orthorhombic Hf₂ZrRhAu₂Al₃ (#38), tantalum on the zirconium site, 1 out of 4 by r²SCAN → substitution energy 1.46 eV
Ta2Co6B (Fm-3m) by PBEsol+DMFT → highest long-lived on-site d-electron moment in the paramagnetic (PM) phase 0.166 μB, largest instantaneous d-shell magnetic moment 1.423 μB
tetragonal Fe₇Ni (#123), cobalt on the nickel site, 1 out of 4 by GGA-PBEsol (remark: doubtful) → a-axis length 4.872 Å, lattice parameter c 3.452 Å, mean dopant-site bond length (CN = 12) 2.437 Å, relative change in mean atomic volume -0.284 %
trigonal NbW₃S₃Se₅ (#156), neutral sulfur vacancy defect (site 1 of 3), supercell size: 36 atoms, reference: pure elements by MS-PBEl (remark: doubtful: it includes the strain energy of another functional's geometry) → defect formation energy 3.29 eV
(100)-oriented monoclinic BaSrRhO₃ surface (#12), 13.0 Å thick film by HSE → average DOS within approximately ±0.2 eV of the Fermi level 0.284 states/eV per atom
double perovskite Sr₂AlTaO₆, zinc on the tantalum site, 1 out of 4 by N12 → calculated largest energy gap near the Fermi level 3.526 eV, calculated energy of the lowest unoccupied state relative to the highest occupied state 0.000 eV
(100)-oriented orthorhombic Ca₂IrPdZn surface (#44), 8.3 Å thick film by GGA-PBEsol → surface energy per unit area 1.19 J/m2
tetragonal Ca₂Pd₃AuSi₄ (#115), neutral palladium vacancy defect (site 1 of 3), calculated in a cell of 40 atoms by vdW-DF3-opt1 → average DOS within approximately ±0.4 eV of the Fermi level 0.470 states/eV per atom
tetragonal SrRh₂SiAs (#107), neutral silicon vacancy defect, supercell size: 25 atoms, reference: pure elements by r2SCAN+SOC (remark: doubtful: it includes the strain energy of another functional's geometry) → defect formation energy 2.20 eV
monoclinic In₂Ga₆P₇As (#8), neutral gallium vacancy defect (site 2 of 4), calculated in a cell of 32 atoms by r²SCAN → average outward relaxation of the first-neighbor shell around the defect -0.148 Å, maximum displacement of a host atom from its unrelaxed position 0.592 Å
monoclinic AlSeAt (#12), neutral interstitial astatine, supercell size: 36 atoms, reference: pure elements by r2SCAN+D3(BJ) (remark: doubtful: it includes the strain energy of another functional's geometry) → defect formation energy 1.31 eV
trigonal Ta₂Mo₂S₇Te (#156), neutral molybdenum vacancy defect (site 2 of 2), calculated in a cell of 36 atoms by r2SCAN+D3(BJ) → average outward relaxation of the first-neighbor shell around the defect 0.043 Å, maximum displacement of a host atom from its unrelaxed position 0.329 Å